Calculated properties

At the r2SCAN level, beta-NbH shows an elongation of the equilibrium crystal shape of 1.02, a flatness of the equilibrium crystal shape of 1.08, a relative area of the most exposed facet family in the Wulff construction of 38.5 %, a Wulff-shape surface energy Σγ_hkl A_hkl/ΣA_hkl of 2.09 J/m^2, an E_form (5 nm NP) of -0.109 eV/atom and a sphericity of the equilibrium crystal shape of 0.95.

At the r2SCAN+U level, Ca2CoSi2O7 [P-421m] shows a shear modulus μ of 34 GPa and an E-modulus of 92 GPa.

According to r2SCAN, a (112)-oriented surface of Ni6GeSi [P4/mmm] (spin-unpolarized) has a surface energy per unit area of 1.99 J/m^2.

According to PBEsol, CrSn8Ge7F48 [Fmmm] has a calculated energy band gap of 0.16 eV.

At the r2SCAN level, Ni2Rh3 [C2/m] shows a shear modulus μ of 112 GPa and an E-modulus of 289 GPa.

At the r2SCAN level, TiSn(BO3)2 [R-3] shows an elongation of the equilibrium crystal shape of 1, a flatness of the equilibrium crystal shape of 4.72, a relative area of the most exposed facet family in the Wulff construction of 60 %, a Wulff-shape surface energy Σγ_hkl A_hkl/ΣA_hkl of 0.24 J/m^2, an E_form (5 nm NP) of -2.473 eV/atom and a sphericity of the equilibrium crystal shape of 0.622.

According to r2SCAN, double perovskite Sr2CaUO6 has an elongation of the equilibrium crystal shape of 1.04, a flatness of the equilibrium crystal shape of 1.01, a relative area of the most exposed facet family in the Wulff construction of 25 %, a Wulff-shape surface energy Σγ_hkl A_hkl/ΣA_hkl of 1.11 J/m^2, an E_form (5 nm NP) of -3.261 eV/atom and a sphericity of the equilibrium crystal shape of 0.952.

According to r2SCAN, Li2MgFeSi5O13 [P-1] has a mean atomic volume of 11.2 Å^3/atom.

At the the study of a defect (r2SCAN+rVV10, against HSE06's band edges) level, Tl on Ge's site in orthorhombic GeS [Pnma] shows a formation energy of the defect with the Fermi level at mid-gap, under growth conditions that favour it of 0.31 eV.

At the the study of a defect (r2SCAN, against HSE06's band edges) level, substitutional Ag on the In site in WZ InP shows a formation energy of the defect with the Fermi level at mid-gap, under growth conditions that favour it of 1.87 eV.

According to r2SCAN+rVV10, the neutral Zn vacancy in Cd4ZnTe5 [I-4] (Zn-rich chemical potentials) has an energy of formation of 2.72 eV.

At the r2SCAN level, Co3Pd7 [C2/m] shows an E_f of 0.01 eV/atom.

According to r2SCAN, Fe6Ga2Al [C2/m] has an E_f of -0.12 eV/atom.

According to DD-r2SCANH with spin-orbit coupling, LaGeSe3 [P21/c] has a calculated energy band gap of 2.46 eV.

At the r2SCAN, against HSE06's band edges level, Hf on Ta's site in Li4TaNb3O12 [R3] shows a donor ionisation energy (E_C − E_D) of 4.05 eV, an E_A − E_V of 1.06 eV, an energy separation between the deepest defect level and the nearest band edge of 1.06 eV, a defect PL peak position of 2.68 eV and a defect capture barrier E_b (classical) of 1.40 eV.

According to r2SCAN+rVV10, against HSE06's band edges, Na at an interstitial site in SbAsS3 [Pnma] has a donor ionisation energy (E_C − E_D) of 0.57 eV, an E_A − E_V of 1.33 eV and an energy separation between the deepest defect level and the nearest band edge of 0.57 eV.

According to r2SCAN+rVV10, stannite Cu2CdSiTe4 [I-42m] has an elongation of the equilibrium crystal shape of 1, a flatness of the equilibrium crystal shape of 1.25, a relative area of the most exposed facet family in the Wulff construction of 42 %, a Wulff-shape surface energy Σγ_hkl A_hkl/ΣA_hkl of 0.531 J/m^2, an E_form (5 nm NP) of -0.089 eV/atom and a sphericity of the equilibrium crystal shape of 0.95.

According to r2SCAN+U, Zr15VO32 [P1] has a shear modulus μ of 87 GPa and an E-modulus of 228 GPa.

According to r2SCAN, a (110)-oriented surface of MgTe [F-43m] (remark: on (110), next to Mg and Te) has an energy barrier for H2 dissociation from the molecularly adsorbed state (r²SCAN) of 1.66 eV, a dissociative adsorption barrier of gas-phase H2 (r2SCAN) of 1.564 eV, an adsorption energy ΔE_ads of H2 dissociated into neighboring fragments, calculated with r2SCAN of 1.52 eV and a H2 dissociation TS energy (r2SCAN) of 1.56 eV.

At the r2SCAN level, DyCuIn [P-62m] shows an E_f of -0.51 eV/atom.

At the r2SCAN+rVV10 level, HgIn4Te3 [P-43m] shows a calculated energy band gap of 0.00 eV.

According to r2SCAN, YZn3P3 [Cmcm] has a net magnetic moment μ of 0.00 μB per atom.

According to r2SCAN, Hf2NiSi2 [C2/m] has a ρ of 10.14 g/cm3, a formation energy ΔE_cp relative to the most competing phases of -2 meV/atom, an atomisation energy per atom of 6.24 eV/atom and a total DOS at the Fermi energy of 0.56 per eV per atom.

According to HSE06+D3, Bi2SiS4 [R-3m] has a mean atomic volume of 22.4 Å^3/atom.